{"formula": "hexagonal ScAu₅", "sg": "P6̄2m, No. 189", "xc": "r2SCAN meta-GGA", "N(E) within ~0.2 eV of EF [states/eV per atom]": 0.489}
{"formula": "hexagonal Mg₃CuAl₃Ge₂(101̄0) surface", "sg": "P6̄2m, No. 189", "case": "thickness t = 17.4 Å", "xc": "PET-OMat-S (machine-learned potential)", "surface energy σ [J m⁻²]": 0.8}
{"formula": "monoclinic Pt₂AuCu₂Pd₃", "sg": "C2/m, No. 12", "xc": "r2SCAN-L", "remark": "doubtful: it includes the strain energy of another functional's geometry", "ΔE_mix vs. I4/mmm Pt₂AuCu₅ and I4/mmm Pt₂AuPd₅ [meV/atom]": -3.723}
{"formula": "orthorhombic Ta₂WVS₈", "sg": "Pmm2, No. 25", "case": "Cl substituting for S (next to 1 Ta and 2 V), 1/16 substitution", "xc": "r2SCAN+D3(BJ)-ATM", "N(E) within ~0.4 eV of EF [states/eV per atom]": 0.348, "spin polarization P close to the Fermi level [%]": -29.85, "net spin magnetization integrated over the cell [Bohr magnetons]": 3.071, "largest local magnetic moment (spin contribution) [Bohr magnetons]": 1.157}
{"formula": "rhombohedral Cd₂Zn₅S₅Se₂", "sg": "R3m, No. 160", "xc": "PET-OMat-S (machine-learned potential)", "formation enthalpy [eV atom⁻¹]": -0.7}
{"formula": "rhombohedral Pd₂Te₃", "sg": "R3̄m, No. 166", "case": "neutral Te-on-Pd antisite defect, 35-atom supercell", "xc": "r2SCAN meta-GGA", "average nearest-neighbor outward relaxation at the defect site [Å]": 0.246, "largest displacement of a host atom [Å]": 0.273}
{"formula": "tetragonal Y₂ScAlN₄", "sg": "I4̄, No. 82", "case": "neutral Al-site vacancy, 40-atom supercell, elemental reference states", "xc": "OFR2", "remark": "doubtful: it includes the strain energy of another functional's geometry", "formation energy E_f [eV]": 8.7}
{"formula": "tetragonal FeRh₆Pt", "sg": "P4/mmm, No. 123", "xc": "BLYP", "N(E) within ~0.4 eV of EF [states/eV per atom]": 1.297, "largest local magnetic moment (spin contribution) [Bohr magnetons]": 2.692}
{"formula": "Ba2ScZrO6", "sg": "Fm-3m", "case": "Ti substituting for Zr, 1 in 4", "xc": "r2SCAN meta-GGA", "a-axis lattice constant [Å]": 8.340, "⟨dNN⟩ (dopant site, 6-fold coordination) [Å]": 1.982, "relative change in mean atomic volume [%]": -1.757}
{"formula": "cubic Nb₆MoSn", "sg": "Pm3̄, No. 200", "case": "As substituting for Sn, 1/4 substitution", "xc": "r2SCAN+SOC", "energy of substitution [eV]": -0.7}
{"formula": "orthorhombic Cr₂Se₂ClI", "sg": "Pmm2, No. 25", "xc": "HSE06 hybrid DFT", "remark": "doubtful: it includes the strain energy of another functional's geometry", "formation enthalpy [eV atom⁻¹]": -1.0}
{"formula": "Ag3Sn", "case": "(100) film, about 9 Å thick ({11-20} on the underlying hexagonal axes), with Au for the outermost Ag", "xc": "N12", "calculated energy gap [eV]": 0.0}
{"formula": "TiRu2Si", "sg": "Fm-3m", "case": "(110) surface, 10.5 Å film", "xc": "optB88-vdW", "WF [eV]": 4.6}
{"formula": "tetragonal Nb₄RhPt₃", "sg": "P4/mmm, No. 123", "xc": "PET-OMAD-S (machine-learned potential)", "volume per atom [Å^3/atom]": 16}
{"formula": "tetragonal BeCdSe₂", "sg": "P4̄m2, No. 115", "case": "neutral Cd-site vacancy, 32-atom supercell", "xc": "HSE03", "calculated largest spacing between adjacent energy levels near the Fermi level [eV]": 1.659, "calculated energy gap between occupied and unoccupied states [eV]": 0.378, "net spin magnetization integrated over the cell [Bohr magnetons]": 2, "largest local magnetic moment (spin contribution) [Bohr magnetons]": 0.254}
{"formula": "D019 WCo₃", "sg": "P6₃/mmc, No. 194", "xc": "PBEsol+SOC", "N(E) within ~0.4 eV of EF [states/eV per atom]": 0.884, "largest local magnetic moment (spin contribution) [Bohr magnetons]": 0.347, "largest orbital moment magnitude on any atom [Bohr magnetons]": 0.013}
{"formula": "cubic Cs₂NaWF₆", "sg": "Fm3̄m, No. 225", "case": "neutral Cs-site vacancy, 30-atom supercell, elemental reference states", "xc": "r2SCAN meta-GGA", "formation energy E_f [eV]": 1.3}
{"formula": "monoclinic Cu₂SnTe₃", "sg": "Cc, No. 9", "xc": "DFT (PBEsol)", "density ρ [g/cm³]": 6.228, "mean NN distance [Å]": 2.581, "a-axis lattice constant [Å]": 7.433, "lattice parameter b [Å]": 12.85, "c-axis length [Å]": 7.447, "conventional-cell β [deg]": 109.5, "experiment": "Cu2SnTe3 (cubic, F-43m): density = 6.28 g/cm³ (calculated from X-ray cell)"}
{"formula": "tetragonal LaAuAlGa₅", "sg": "P4mm, No. 99", "xc": "r2SCAN-L", "remark": "doubtful: it includes the strain energy of another functional's geometry", "ΔE_mix vs. P4/mmm LaAuGa₆ and P4/mmm LaAuAl₆ [meV/atom]": 17.82}
{"formula": "AcCN2F", "sg": "P21/m", "xc": "DFT-LDA", "calculated largest spacing between adjacent energy levels near the Fermi level [eV]": 3.378, "calculated energy gap between occupied and unoccupied states [eV]": 3.378}
{"formula": "TeSe2", "case": "Po substituting for Te in a sheet, 1 in 12", "xc": "HSE06 hybrid DFT", "remark": "doubtful: the cells may differ in a second way, such as a distortion that only some of them made, so their differences needn't come from the stated change", "ionization potential (IP) [eV]": 5.7}
{"formula": "tetragonal Mn₄Fe₂GeSi", "sg": "P4̄m2, No. 115", "case": "neutral Ge-on-Mn antisite defect (site 1 of 3), 32-atom supercell", "xc": "r2SCAN meta-GGA", "N(E) within ~0.4 eV of EF [states/eV per atom]": 0.619, "spin polarization P close to the Fermi level [%]": -7.82, "net spin magnetization integrated over the cell [Bohr magnetons]": 60.32, "largest local magnetic moment (spin contribution) [Bohr magnetons]": 3.253}
{"formula": "rhombohedral Na₂CaMgBr₆", "sg": "R3, No. 146", "xc": "r2SCAN meta-GGA", "formation enthalpy [eV atom⁻¹]": -2.0}
{"formula": "rhombohedral Y₂Rh₃Au", "sg": "R3̄m, No. 166", "case": "Cd substituting for Au, 1/4 substitution", "xc": "r2SCAN+rVV10", "N(E) within ~0.4 eV of EF [states/eV per atom]": 0.732}